DFT results

formula, symmetry, case, functional, remark, result
AgGaTe2, I-42d, -, PET-OMAD-S+D3(BJ) (machine-learned potential), without LO-TO splitting, highest zone-center phonon frequency 211 cm-1
Zr2Ti2GeSi, P4mm, +2% biaxial strain in the (001) plane, r²SCAN, -, lowest optical phonon at the zone centre (negative if imaginary) 125.5 cm⁻¹